Simulation summary

compound, system, method, remark, result
H_i in amorphous InGaZnO4 generated with a cooling rate of 270 K/ps, "O-site average, CN(O–In) = 4", r2SCAN meta-GGA, a learned potential made the glass; not checked against measurements, "energy offset from the mean O site, q = +1 -0.13 eV"
β-Si3N4(0001) with surface densities of 6.0 nm⁻² for NH2 and 6.0 nm⁻² for NH, "band of the N-H stretch of weakly hydrogen-bonded NH bonded to two Si (2 modes per cell) at the reacting site before the step Mo(CO)6 → Mo(CO)5* + CO, computational cell 1.5 nm² in area", rev-vdW-DF2, such values missed their lab check in r2SCAN+rVV10, intensity-weighted band center in the harmonic approximation 3260 1/cm